* tetragonal InGaB₂N₄ (I4̄2m): PBEsol lowest optical phonon at the zone centre (negative if imaginary) 205.7 cm⁻¹, mean electronic relative permittivity 6.333, long-wavelength refractive index (mean over directions) 2.517
* PtAg5 (Cmmm): mBEEF formation energy 0.02 eV per atom
* rhombohedral CaSn₂N₂ (R3̄m): r2SCAN+D3(BJ) lattice constant a 3.348 Å, lattice constant c 28.02 Å, density 5.595 g/cm³, mean distance to the nearest neighbour 2.330 Å
* orthorhombic V₂CSi (Pmn2₁), lattice fixed to that of Mo₂CSi: PBEsol resistivity at 300 K 43.4 μΩ cm
* hexagonal Ti₃Pt₂CoAl₃ (P6̄2m): HSE06 volume 14.9 Å³ per atom
* rhombohedral Ga₂Al₃N₅ (R3m): PET-OMAD-S (machine-learned potential) shear modulus (Hill average) 108.7 GPa, Young's modulus (Hill average) 273.7 GPa, elastic constant C11 365.0 GPa, elastic constant C12 117.0 GPa, elastic constant C13 85.88 GPa, elastic constant C33 396.4 GPa
* TaW2MoN4 (Pmm2): PBEsol density of states within about 0.2 eV of the Fermi level 0.443 states/eV per atom, shear modulus (Hill average) 200.1 GPa, Young's modulus (Hill average) 511.5 GPa, Poisson's ratio (Hill average) 0.278, longitudinal speed of sound in a polycrystal 6.744 km/s, transverse speed of sound in a polycrystal 3.740 km/s
* monoclinic LiSO₃F (C2/m), -0.75% (001) biaxial strain: r2SCAN+D3(BJ) (remark: without LO-TO splitting) highest zone-center phonon frequency 1343 cm⁻¹
* tetragonal NaCd₂AlS₄ (I4̄2m): HSE06 (remark: without LO-TO splitting) highest zone-center phonon frequency 440 cm⁻¹
* orthorhombic IrB₂ (Pmmn): PET-MAD-S 1.6 (machine-learned potential) shear modulus (Hill average) 109.1 GPa, Young's modulus (Hill average) 285.5 GPa, Poisson's ratio (Hill average) 0.308, longitudinal speed of sound in a polycrystal 5.609 km/s, transverse speed of sound in a polycrystal 2.954 km/s, elastic Debye temperature 464.9 K
* orthorhombic Al₃N₂P (Imm2), -0.8% (001) biaxial strain: PBEsol lowest optical phonon at the zone centre (negative if imaginary) 174.7 cm⁻¹
* tetragonal SrPdP (I4₁md): LDA formation energy -1.06 eV per atom
* TaSnSSe3 (P3m1), +4.5% shear strain between [11-20] and [1-100]: rev-vdW-DF2 theoretical band gap 0.00 eV
* monoclinic LiHTe (P2₁/m): PBEsol hole mass (harmonic mean over directions) 0.419 m_e
* monoclinic Cu₂MnSnSSe₃ (Cm): HSE06 volume 23.3 Å³ per atom
* tetragonal GaAl₄N₅ (I4/m), +1.5% axial strain along [001] at fixed cross-section: DD-r2SCANH theoretical band gap 5.25 eV